crystal & symmetry & case & measured & method & remark & electron affinity χ [eV] \\
\hline
ordered Mg$_{0.5}$Cd$_{0.5}$I$_{2}$ & - & 2D sheet & - & PBE+D4 & - & 4.07 \\
trigonal Al$_{2}$GaSb$_{3}$ & #156 & (11$\bar{2}$0) slab, 8.8 Å film & - & PBEsol & - & 3.90 \\
ScInN2 & - & (11-20) film, about 7 Å thick, with Y for the outermost Sc & - & RPBE & - & 2.80 \\
tetragonal LaO$_{8}$Si$_{2}$Ta & #119 & (100) slab, 6.9 Å film & - & PBEsol & - & 4.07 \\
TiSiO4 & Cmmm & (010) surface, 12.6 Å film & - & r²SCAN & - & 6.48 \\
monoclinic CdLa$_{2}$O$_{6}$Sn & #14 & (001) slab, 6.0 Å film & - & PBE & - & 3.13 \\
rhombohedral Sb$_{2}$Se$_{3}$ & - & 2D sheet, 2 layers & Sb2Se3 (Pnma): electron affinity 4.15 eV & r2SCAN+rVV10 & - & 4.86 \\
monoclinic ordered BiSbSe$_{1.5}$S$_{0.5}$Te & #6 & 2D sheet, 1 layer & - & HSE06+D3(BJ) & doubtful & 4.55 \\
ordered Sn$_{0.5}$Ge$_{0.5}$Sb$_{2}$TeSe$_{3}$ & - & 2D sheet & - & PBE & - & 4.74 \\
tetragonal BCa$_{3}$N$_{3}$ & #123 & (110) slab, 7.6 Å film & - & LDA & - & 2.44 \\
monoclinic ordered Si$_{0.5}$Sn$_{0.5}$ & #8 & (010) slab, 6.3 Å film, hydrogen-capped & - & PBEsol & - & 3.48 \\
BiKMg & - & (100) slab, about 7 Å thick (on the ordered crystal's own axes), with Tl for the outermost K & - & PBE+rVV10L & - & 4.19 \\